r2SCAN meta-GGA gives TaFeSi (space group Pnma) an energy of formation of -0.53 eV per atom.
r²SCAN+rVV10 predicts that orthorhombic SiS₂ has an energy of formation of -0.75 eV per atom. As measured, it has a formation enthalpy of -250.6 kJ/mol (298 K).